According to PET-MAD-S 1.6 (machine-learned potential), a neutral Sc-on-Zn antisite (site 2 of 3) in Sc3Pd2Zn7 (C2/m) (36-atom cell, from the pure elements) has a formation energy E_f of 0.44 eV.
According to DFT-PBEsol, a neutral aluminum-site vacancy (next to 2 Al and 10 Ni) in Ni₇Al₃ (C2/m) (30-atom cell, Ni-rich) has a formation energy E_f of 1.67 eV.
According to DFT-r2SCAN, a neutral Cs vacancy (site 3 of 3) in Cs3RbCd2Pb2 (Pm) (32-atom cell, from the pure elements) has a formation energy E_f of 1.09 eV.
At the PET-MAD-S 1.6 (machine-learned potential) level, a neutral gold-on-copper antisite defect in AuCu (Pmma) (32-atom cell, Cu-rich) (remark: doubtful: it relaxed to a cell whose proportions differ from the given one's by over 8%) shows a formation energy E_f of 0.56 eV.
According to r²SCAN+D3(BJ), neutral interstitial oxygen in Sc₃In₂GaN₆ (P3̄m1) (36-atom cell, from the pure elements) has a formation energy E_f of 0.05 eV.
At the PET-OMat-S (machine-learned potential) level, a neutral indium-site vacancy (site 1 of 2) in La₂YIn₃Te₆ (C2/m) (36-atom cell, from the pure elements) shows a formation energy E_f of 0.26 eV.
At the DFT-r2SCAN level, a neutral native oxygen interstitial in Li₂CrO₂F (P3̄m1) (24-atom cell, from the pure elements) (remark: not the ground state) shows a formation energy E_f of 2.63 eV.
At the DFT-PBEsol level, a neutral copper-site vacancy (site 2 of 4) in IrCu₇ (P4/mmm) (32-atom cell, Cu-rich) shows a formation energy E_f of 1.29 eV.
At the DFT-HSE06 level, a neutral Cu interstitial in K2Cd3SnP4 (P1) (30-atom cell, from the pure elements) (remark: doubtful: it includes the strain energy of another functional's geometry) shows a formation energy E_f of 0.71 eV.
At the r²SCAN+rVV10 level, a neutral zinc-site vacancy (site 1 of 3) in Pd₄AuZn₅ (P4/mmm) (40-atom cell, from the pure elements) (remark: doubtful: it includes the strain energy of another functional's geometry) shows a formation energy E_f of 1.73 eV.
According to optPBE-vdW, a neutral Sn interstitial in Sn2Ge6SeTe7 (P1) (32-atom cell, from the pure elements) (remark: doubtful: it includes the strain energy of another functional's geometry) has a formation energy E_f of 2.89 eV.
At the DFT-r2SCAN level, a neutral aluminum-site vacancy in Sc₃InAl₂N₆ (P2/m) (24-atom cell, from the pure elements) (remark: doubtful: the cell, or its vacuum, may be too small for this result) shows a formation energy E_f of 5.94 eV.
At the r²SCAN+rVV10 level, a neutral In-on-Ca antisite in Ca3CoIn3Sn2 (P-62m) (27-atom cell, from the pure elements) (remark: doubtful: it includes the strain energy of another functional's geometry) shows a formation energy E_f of 1.06 eV.
At the DFT-r2SCAN level, a neutral zinc-site vacancy (next to 2 Hf and 10 Zn) in HfZn₈ (I4/mmm) (27-atom cell, Hf-rich) shows a formation energy E_f of 0.63 eV.
According to DFT (LDA), a neutral V-on-Ti antisite (site 1 of 2) in Ti3VN4 (Cmmm) (32-atom cell, from the pure elements) (remark: doubtful: it includes the strain energy of another functional's geometry) has a formation energy E_f of 1.72 eV.
According to rVV10, a neutral sulfur-site vacancy (site 2 of 3) in Mo₂S₃Se (Pmc2₁) (24-atom cell, from the pure elements) has a formation energy E_f of 3.12 eV.
At the WC level, a neutral Li vacancy (3-fold site) in Li2S (Pnma) (48-atom cell, Li-rich) (remark: doubtful: it includes the strain energy of another functional's geometry) shows a formation energy E_f of 3.23 eV.
According to DFT-HSE06, a neutral aluminum-site vacancy (site 3 of 6) in GaAl₆P₄As₃ (R3m) (42-atom cell, from the pure elements) (remark: doubtful: it includes the strain energy of another functional's geometry) has a formation energy E_f of 5.66 eV.
According to r²SCAN+D4+SOC, a neutral cadmium-on-tellurium antisite defect (next to 1 Cd and 3 Zn) in Cd₃Zn₃S₄Te₂ (Cm) (36-atom cell, from the pure elements) (remark: doubtful: it includes the strain energy of another functional's geometry) has a formation energy E_f of 2.32 eV.
At the DFT-r2SCAN level, a neutral gallium-on-germanium antisite defect in Sr₄Ga₃Ge (Pmm2) (32-atom cell, from the pure elements) shows a formation energy E_f of 0.63 eV.
According to DFT-HSE06, a neutral Ga vacancy in Sc4AgZnGa2 (R-3m) (32-atom cell, from the pure elements) (remark: doubtful: it includes the strain energy of another functional's geometry) has a formation energy E_f of 2.49 eV.
At the PET-OMat-S (machine-learned potential) level, a neutral aluminum-site vacancy in Ag₆InAl (P4/mmm) (32-atom cell, from the pure elements) shows a formation energy E_f of 0.74 eV.
At the DFT-HSE06 level, a neutral gallium-site vacancy (5-fold site) in Sr₂MgGa₃Sn₄ (C222) (30-atom cell, from the pure elements) (remark: doubtful: it includes the strain energy of another functional's geometry) shows a formation energy E_f of 0.20 eV.
At the vdW-DF2 level, a neutral magnesium-site vacancy (site 3 of 3) in Mg₅RhCu₄ (P4/mmm) (40-atom cell, from the pure elements) (remark: doubtful: it includes the strain energy of another functional's geometry) shows a formation energy E_f of 1.78 eV.
According to r²SCAN+D3(BJ), a neutral H interstitial in Ti2WMoS8 (Imm2) (24-atom cell, from the pure elements) has a formation energy E_f of 0.05 eV.
According to SevenNet-0 (machine-learned potential), a neutral gallium-site vacancy in YRu₂Ga₂C (P4/mmm) (24-atom cell, from the pure elements) has a formation energy E_f of 1.53 eV.
At the r²SCAN+rVV10 level, a neutral iodine-site vacancy in Tl₂SeI₄ (I4/mmm) (28-atom cell, from the pure elements) (remark: doubtful: it includes the strain energy of another functional's geometry) shows a formation energy E_f of 1.78 eV.
According to DFT-r2SCAN, a neutral rhodium-site vacancy (site 1 of 5) in MoFeRh₁₄ (P4/mmm) (32-atom cell, from the pure elements) has a formation energy E_f of 1.81 eV.
According to PET-OMat-S (machine-learned potential), a neutral In vacancy in Zr6AgIn (Pm-3) (32-atom cell, from the pure elements) has a formation energy E_f of 3.34 eV.
At the DFT-PBEsol level, a neutral gallium-site vacancy (next to 8 Ga and 4 Hf) in HfZrGa₆ (P4/mmm) (32-atom cell, from the pure elements) shows a formation energy E_f of 0.37 eV.
According to DFT-PBEsol, a neutral selenium-on-sulfur antisite defect (site 1 of 4) in Sn₄S₆SeTe (Cm) (24-atom cell, from the pure elements) has a formation energy E_f of 0.11 eV.
At the r²SCAN+SOC level, a neutral selenium-site vacancy in Sc₄AuSeS₂ (P2/m) (32-atom cell, from the pure elements) shows a formation energy E_f of 4.06 eV.